ZnMn3Nb2O9 (P3c1) / r2SCAN+U / shear modulus μ 53.4 GPa / elastic modulus 143 GPa / negative ratio of transverse to axial strain 0.34 / density ρ 5.37 g cm⁻³ / incompressibility K 151 GPa / A^U 0.48
Ta2Nb3Al (Cmmm) / r2SCAN / real part of the relative permittivity at 633 nm -7.1 / imaginary dielectric function ε2(633 nm) 27